| formula | symmetry | functional | mean atomic volume [Å3/atom] |
|---|---|---|---|
| LaPtAl4Ge2 | R-3m, #166 | r2SCAN+rVV10 | 20.3 |